Computed values

At the r²SCAN + Boltzmann transport level, fcc Ir(100) with one adsorbed Al atom per cell (118 Å² surface cell) (remark: this method missed its lab check) shows a diffusivity of surface scattering, 1 - p (0 if perfectly specular) of 0.385, a Δρ·d per surface, thick-film limit of 2.85 μΩ cm nm, a cross section for diffuse scattering per defect of 14.0 Å² and an increase in ρt over the clean surface, normalized to 1 defect per nm² of 1.04 μΩ cm nm. According to LAK + Boltzmann transport, bcc W(100) roughened by a two-layer-high mound of about one monolayer of its own atoms (161 Å² surface cell) (remark: the same calculation in r2SCAN missed its lab check; the bare face reconstructs in this cell) has a diffusivity of surface scattering, 1 - p (0 if perfectly specular) of 0.913 and a Δρ·d per surface, thick-film limit of 20.93 μΩ cm nm.